wurtzite GaN (P63mc), Ca on Ga's site next to Zn on Ga's site, charge -1, spin 1/2, about Cs symmetry, nucleus: Ga with 4 N at 1.92 to 1.94 Å, 1.92 Å from the atom with the most spin, mean of 2 alike by PBEsol on HSE06 geometries → ⁶⁹Ga quadrupolar coupling constant C_Q 7.75 MHz, Voronoi atomic spin population ρ -0.002 electrons
perovskite SrZrO3 with 1 W for Zr and 1 Sr vacancy in 8 formula units, lowest arrangement found, stress-free, space group P1, pseudocubic axes a ≤ b ≤ c by LDA (remark: not checked against measurements; includes local shifts around the defects) → mean Zr polar displacement ⟨u_a⟩ 0.015 Å, average Zr polar off-centering along b 0.011 Å, polar displacement parallel to c averaged over zirconium sites 0.041 Å
gaseous Cr(C6H6)(CO)3⁻, doublet, anion of: (benzene)tricarbonylchromium by ωB97X-D3(BJ) (remark: the ion is at best metastable) → shortest distance from the central chromium atom to a ligand carbon atom 1.815 Å, longest Cr–C distance from the central atom to a ligand 2.661 Å, smallest C–Cr–C bond angle 88 °, largest carbon–chromium–carbon bond angle 92 °, smallest C-Cr-C6H6 angle 116 degrees, largest C-Cr-C6H6 angle 129 degrees
amorphous In-Zn oxide (In:Zn = 1:1), O atom (neighbours Zn at 1.95 Å (which has 4 O), In at 2.09 Å (5 O), In at 2.16 Å (6 O), In at 2.23 Å (5 O); 2.56 Å from the defect) at an O vacancy holding one H (charge +1; as H on metal; the missing O was bonded to 3 In and 1 Zn; nearest metals Zn at 1.8 Å, In at 2.2 Å, In at 2.3 Å, In at 2.8 Å and In at 2.9 Å) by LAK ΔSCF on r2SCAN geometries (remark: not checked against measurements; a learned potential made the glass; without the cell's charged background, about 0.2 eV higher per unit of positive charge) → O 1s BE shift vs. mean O BE of the defect-free film 0.19 eV
reaction NiCp2* → Ni(Cp)* + (Cp)* on Ni/Si-terminated NiSi(111) precovered with 5.2 Cl per nm², 1.54 nm² cell by harmonic transition-state theory on RPBE//rev-vdW-DF2 (remark: the layer rearranges into a higher form than its reference, and a lower one may exist; the search may have missed a lower arrangement of the layer; any barrier to entering the layer is left out; DFT didn't follow the whole path; may be too fast, as any rise to the separated fragments isn't counted) → log10 of the reactive uptake coefficient at 300 °C, excluding site blocking by the layer -31.8
gallium zinc oxide (amorphous, 5 Ga per 1 Zn), O atom (bonded to 3 Ga at 1.86 to 1.89 Å), defect-free, quenched sample 3 by r2SCAN with semicore states (remark: such values missed their lab check; a learned potential made the glass) → NQCC C_Q for ¹⁷O 5.91 MHz
monoclinic ZrO2 (P2_1/c, no. 14), Zr-site Os (Os_Zr), charge 0, spin 1, about C1 symmetry, nucleus: Zr with 7 O at 2.04 to 2.31 Å, 3.41 Å from the atom with the most spin by PBEsol on HSE06 geometries (remark: not checked against measurements) → e²qQ/h (⁹¹Zr) -26.7 MHz
(101)-oriented α-cristobalite SiO2 with a single-silanol surface concentration of 4.9 × 10¹⁴ cm⁻², C atom (in C10H10O3Sc; bonded to H, 2 C and Sc; C-C 1.47 to 1.52 Å, C-Sc 2.31 Å) of the adsorbed product of the step O-Sc(C5H5)2* + O3 → O-Sc(C5H5)(C5H5O3)* (earlier: ScCp3 binds at O-H and loses Cp as CpH), coverage 0.61 per nm² by HSE06 ΔSCF on r2SCAN+rVV10 geometries (remark: its lab check passed, but had no case like this; the product may have lower forms) → BE(C 1s) relative to E_vac of the surface prior to adsorption (single-line experimental calibration) 288.99 eV
gas-phase oxidative addition Rh(hfac)(CO) + HCl → RhH(hfac)Cl(CO), hfac: hexafluoroacetylacetonate by ωB97M-V//ωB97X-D3(BJ) (remark: this method missed its lab check on activation energies) → TS enthalpy at 298 K relative to separated reactants (singlet pathway, step 1 of 2) -67.8 kJ mol⁻¹
Mo/TiN(111) (single adatom, 1 ML NH adsorbed at next-layer N sites) by RPBE (remark: the same calculation in r2SCAN+rVV10 missed its lab check on barriers; the adatom is metastable, as it's lower once it enters or rearranges the surface; it may sink or react before it hops; it has partly or wholly broken a bond of the surface; an idealized termination) → hopping barrier along the easiest diffusion direction 1.513 eV
GaAs, Te–O defect pair (Te_As–O_As), charge +1, spin 1/2, about C1 symmetry, nucleus: Ga with 4 As at 2.45 Å, 4.05 Å from the atom with the most spin, the lower in isotropic coupling's size of 2 such by PBEsol on HSE06 geometries (remark: this charge is never the stable one; the isotropic part lacks core polarization) → A_iso(⁶⁹Ga) 112 MHz, axial hyperfine coupling constant b of ⁶⁹Ga (with A∥ = a + 2b) 4.37 MHz
the product complex of the gas-phase protolysis Ni(EtCp)2 + HI → Ni(EtCp)I + EtCpH, triplet; EtCpH: 1-ethylcyclopentadiene by ωB97X-D3(BJ) → distance between the H and C atoms that become bonded in the reaction 1.10 Å, H-C Mayer bond order (bond formed by the reaction) 0.91